Computed values

formula, space group, case, functional, remark, surface energy [J/m²]
ThMnB4, Pbam, (110) surface, r2SCAN, -, 2.47
(0 1 1)-oriented BaZn2Sb2 surface, No. 62, -, r2SCAN+rVV10, -, 0.68
YBiO3, R3c, (11-23) surface, r2SCAN, perhaps lowered by a distortion, 0.94
(0 0 1)-oriented Rb2HgZn2GeTe6 surface, No. 15, -, r2SCAN+rVV10, -, 0.24
(10-17)-oriented HfTi2Nb4Mo surface, No. 160, -, r2SCAN, -, 2.26
(1 1 0)-oriented orthorhombic ZnSiN2 surface, -, -, r2SCAN, may be polar, 2.33
LaSeS, P4bm, (100) surface, r2SCAN, -, 0.68
(2 0 1)-oriented PtAs2 surface, No. 205, -, r2SCAN, may be polar, 1.53